Computed values

Task: estimate the DFT-PBEsol result for the solute element Mn at the (111)-oriented free surface of cubic Cu (Fm-3m) (stepped (557) surface, unreconstructed, close-packed {100}-faceted steps, 12.4 Å terraces, atomic Mn adsorbed at hcp terrace sites 7.6 Å apart parallel to the step).
Answer: height h above the ideal (unrelaxed) terrace 1.86 Å and closest Mn-Cu contact 2.42 Å

Task: estimate the r2SCAN+rVV10 result for a free-standing (011) film of 8 cation layers cut from polar orthorhombic (Pca21) HfO2 (polar axis c, with 1 HCl taken up on each face per 37 Å² cell) (remark: not checked against measurements; includes the effect of the field from its faces' net charge; it may have no barrier to the lower form; rough, as the bare film leaves this phase; only metastable).
Answer: E_ads per HCl on the clean slab (negative if exothermic) -1.713 eV

Task: estimate the harmonic transition-state theory on r2SCAN+rVV10//rev-vdW-DF2 result for cyclo[CH(SiCl)CHCHCHCH](ads) → cyclo[CH(Si)CHCHCHCH](ads) + Cl(ads) on the mixed Ru/Si-terminated (110) surface of CsCl-structured RuSi (remark: the same calculation in rev-vdW-DF2 missed its lab check on barriers).
Answer: decadic logarithm of the forward rate coefficient in s⁻¹ at 200 °C -0.7, decadic logarithm of the forward rate coefficient in s⁻¹ at 300 °C 1.6, decadic logarithm of the forward rate coefficient in s⁻¹ at 400 °C 3.2 and base-10 logarithm of the per-site reverse rate constant in s⁻¹ at 300 °C and unit coverages 9.4

Q: What does DFT-HSE06 give for free-standing puckered GeS ML with C at one S site (remark: such sites, shapes and spins missed their lab check)?
A: The net spin polarization N_↑ − N_↓ in the +2 charge state is 0.0 μ_B, the shortest C–S interatomic distance at charge +2 is 1.82 Å, the Bader charge of C for the defect in charge state +2 is -1.14 e, the net spin polarization N_↑ − N_↓ in the +1 charge state is 1 μ_B, the shortest C–Ge interatomic distance at charge +1 is 1.79 Å and the Bader charge of C for the defect in charge state +1 is -1.36 e.

Q: What does ωB97M-V/C-PCM//B3LYP-D4 with no outer waters give for the binding of F⁻ to [GeF4(H2O)2] in water to give [GeF5(H2O)]⁻ and H2O (remark: the same calculation in ωB97M-V/SMD missed its lab check)?
A: The decadic logarithm of the complexation constant at 25 °C is 22.5.

Q: What does r2SCAN+rVV10 give for a single Ta adatom on graphene?
A: The d_min(adatom–C) at the saddle point of the lowest-energy hopping path is 2.27 Å, the elevation above the unadsorbed surface's outermost atom at the activated state of the easiest hop is 2.10 Å, the net atomic charge from Bader analysis at the saddle of the easiest hop is 0.65 e and the unsigned Hirshfeld spin moment of the adatom in the transition state for the easiest hop is 3.58 μ_B.

Q: What does r2SCAN+rVV10//rev-vdW-DF2 give for Co(cyclo[C(CHCH3)CHCHCHCH])(EtCp) adsorbed on Co(0001) (remark: the same calculation in rev-vdW-DF2 missed its lab check; its magnetic state may differ from rev-vdW-DF2's)?
A: The formation energy, ΔE_form, using solid Co, CH4 gas and H2 gas as references is 14.04 eV.

Task: estimate the rev-vdW-DF2//r2SCAN+rVV10 result for the removal of one surface atom as InBr3(g) on (111)-oriented bixbyite In2O3 with 3.4 oxygen atoms per nm² of its clean surface exchanged for bromine at 2 Br per O (1.78 nm² surface cell) (remark: not checked against measurements; a rebuilt layer, which a real surface needn't reach; an upper bound).
Answer: lowest removal energy found among the sites, with any ligands supplied by the surface 1.93 eV